DFT results

1. zinc-blende GeSi (space group F-43m), Sb on Ge's site, ordered model, charge +1, no free-carrier scattering, 1e20 defects/cm³: HSE06 (partly with r²SCAN force constants) + T-matrix and Boltzmann transport (remark: the same calculation in r2SCAN missed its lab check on dopants that give free carriers; the real, disordered material conducts heat much less well) mean rate of pure mass-difference scattering of phonons by defects at 0.5 THz 0.0044 ns⁻¹, mean rate of pure mass-difference scattering of phonons by defects at 1 THz 0.083 ns⁻¹, mean rate of pure mass-difference scattering of phonons by defects at 1.5 THz 0.58 ns⁻¹, mean rate of pure mass-difference scattering of phonons by defects at 2 THz 3.5 ns⁻¹, mean rate of pure mass-difference scattering of phonons by defects at 3 THz 35 ns⁻¹, mean rate of pure mass-difference scattering of phonons by defects at 4 THz 19 ns⁻¹
2. 4H-silicon carbide, Sb at the Si position (Sb_Si), 4H polytype, hexagonal (h) Si site, charge +1, no free-carrier scattering, 1e20 defects/cm³: HSE06 (partly with r²SCAN force constants) + T-matrix and Boltzmann transport (remark: the same calculation in r2SCAN missed its lab check on dopants that give free carriers; from a small supercell, whose images affect the defect strongly) mean rate of pure mass-difference scattering of phonons by defects at 2 THz 1.0 ns⁻¹, mean rate of pure mass-difference scattering of phonons by defects at 3 THz 8.2 ns⁻¹, mean rate of pure mass-difference scattering of phonons by defects at 4 THz 60 ns⁻¹, mean rate of pure mass-difference scattering of phonons by defects at 6 THz 320 ns⁻¹, mean rate of pure mass-difference scattering of phonons by defects at 8 THz 78 ns⁻¹, mean rate of pure mass-difference scattering of phonons by defects at 12 THz 66 ns⁻¹
3. gallium nitride, As at the N position (As_N), charge +1, 1 unpaired electron, no free-carrier scattering, 1e20 defects/cm³: HSE06 (partly with r²SCAN force constants) + T-matrix and Boltzmann transport (remark: the same calculation in r2SCAN missed its lab check on dopants that give free carriers; leaves out scattering by the defect's spin or reorientation; rough, as its electronic state depends on the k-points) mean rate of pure mass-difference scattering of phonons by defects at 1 THz 0.034 ns⁻¹, mean rate of pure mass-difference scattering of phonons by defects at 1.5 THz 0.18 ns⁻¹, mean rate of pure mass-difference scattering of phonons by defects at 2 THz 0.62 ns⁻¹, mean rate of pure mass-difference scattering of phonons by defects at 3 THz 4.3 ns⁻¹, mean rate of pure mass-difference scattering of phonons by defects at 4 THz 22 ns⁻¹, mean rate of pure mass-difference scattering of phonons by defects at 6 THz 12 ns⁻¹
4. β-gallium(III) oxide, Fe at the Ga position (Fe_Ga), octahedral Ga site, neutral, 5 unpaired electrons, 1e20 defects/cm³: PBEsol (partly with r²SCAN force constants) + T-matrix and Boltzmann transport (remark: the same calculation in r2SCAN missed its lab check; leaves out scattering by the defect's spin or reorientation; the change in the bonds probably reaches beyond the atoms calculated) mean rate of pure mass-difference scattering of phonons by defects at 1.5 THz 0.019 ns⁻¹, mean rate of pure mass-difference scattering of phonons by defects at 2 THz 0.075 ns⁻¹, mean rate of pure mass-difference scattering of phonons by defects at 3 THz 0.33 ns⁻¹, mean rate of pure mass-difference scattering of phonons by defects at 4 THz 2.7 ns⁻¹, mean rate of pure mass-difference scattering of phonons by defects at 6 THz 3.5 ns⁻¹
5. C (space group Fd-3m), Te on C's site, charge -1, 1 unpaired electron, Te relaxed off the site, no free-carrier scattering, 1e20 defects/cm³: HSE06 (partly with r²SCAN force constants) + T-matrix and Boltzmann transport (remark: the same calculation in r2SCAN missed its lab check on dopants that give free carriers; leaves out scattering by the defect's spin or reorientation; from a small supercell, whose images affect the defect strongly) mean rate of pure mass-difference scattering of phonons by defects at 4 THz 7.1 ns⁻¹, mean rate of pure mass-difference scattering of phonons by defects at 6 THz 140 ns⁻¹, mean rate of pure mass-difference scattering of phonons by defects at 8 THz 890 ns⁻¹, mean rate of pure mass-difference scattering of phonons by defects at 12 THz 100 ns⁻¹, mean rate of pure mass-difference scattering of phonons by defects at 16 THz 60 ns⁻¹, mean rate of pure mass-difference scattering of phonons by defects at 24 THz 75 ns⁻¹
6. indium nitride, Mg at the In position (Mg_In), charge -1, no free-carrier scattering, 1e20 defects/cm³: PBEsol (partly with r²SCAN force constants) + T-matrix and Boltzmann transport (remark: the same calculation in r2SCAN missed its lab check on dopants that give free carriers; the host's gap nearly or wholly closes in this functional) mean rate of pure mass-difference scattering of phonons by defects at 0.5 THz 0.013 ns⁻¹, mean rate of pure mass-difference scattering of phonons by defects at 1 THz 0.19 ns⁻¹, mean rate of pure mass-difference scattering of phonons by defects at 1.5 THz 0.90 ns⁻¹, mean rate of pure mass-difference scattering of phonons by defects at 2 THz 2.6 ns⁻¹, mean rate of pure mass-difference scattering of phonons by defects at 3 THz 21 ns⁻¹, mean rate of pure mass-difference scattering of phonons by defects at 4 THz 51 ns⁻¹
7. indium gallium zinc oxide (space group No. 160), P at the In position (P_In), ordered model, charge +2, no free-carrier scattering, 1e20 defects/cm³: PBEsol (partly with r²SCAN force constants) + T-matrix and Boltzmann transport (remark: the same calculation in r2SCAN missed its lab check on dopants that give free carriers; the real, disordered material conducts heat much less well) mean rate of pure mass-difference scattering of phonons by defects at 0.5 THz 0.0086 ns⁻¹, mean rate of pure mass-difference scattering of phonons by defects at 1 THz 0.13 ns⁻¹, mean rate of pure mass-difference scattering of phonons by defects at 1.5 THz 0.66 ns⁻¹, mean rate of pure mass-difference scattering of phonons by defects at 2 THz 1.4 ns⁻¹, mean rate of pure mass-difference scattering of phonons by defects at 3 THz 10 ns⁻¹, mean rate of pure mass-difference scattering of phonons by defects at 4 THz 24 ns⁻¹
8. BN (space group F-43m), P on N's site, neutral, 1e20 defects/cm³: PBEsol (partly with r²SCAN force constants) + T-matrix and Boltzmann transport (remark: the same calculation in r2SCAN missed its lab check) mean rate of pure mass-difference scattering of phonons by defects at 3 THz 0.045 ns⁻¹, mean rate of pure mass-difference scattering of phonons by defects at 4 THz 0.15 ns⁻¹, mean rate of pure mass-difference scattering of phonons by defects at 6 THz 0.96 ns⁻¹, mean rate of pure mass-difference scattering of phonons by defects at 8 THz 4.2 ns⁻¹, mean rate of pure mass-difference scattering of phonons by defects at 12 THz 57 ns⁻¹, mean rate of pure mass-difference scattering of phonons by defects at 16 THz 69 ns⁻¹